Simulation summary

Within PBE, trigonal NiPtAsI (#156) (pressurized to 2 GPa) is found to have a volumetric strain of -2.605 %.
Within r2SCAN, orthorhombic ordered Si$_{0.5}$Ge$_{0.25}$Sn$_{0.25}$ (#25) (ε$_{biax}$ = +2% in the (001) plane) is found to have a computed direct gap E$_g$,dir of 0.504 eV.
Within PBE, PbSiC2 (P3m1) (P3m1 order with 38% unlike pairs) is found to have an energy relative to the P63mc ordering of 14.79 meV/atom.
orthorhombic ThAu (#63) (ε$_{biax}$ = +3% in the (001) plane) was studied in r2SCAN+D4, where its N(E) within ~0.2 eV of E$_F$ equals 1.045 states/eV per atom.